Simulation summary

* GeSiO4 [C2/c], ion: H, by: interstitial, directions: 3: HSE06 (on a learned potential's structures, which DFT didn't relax again where its forces were small, with any size correction from that potential's own relaxations, and in HSE06's lattice) migration barrier for interstitial H in all three directions, by HSE06 0.74 eV
* Lu2Ge2O7 [C2/m]: a search for hops corrected in HSE06 (with a learned potential, which alone relaxed some or all structures) migration barrier for interstitial H in all three directions, by HSE06 0.70 eV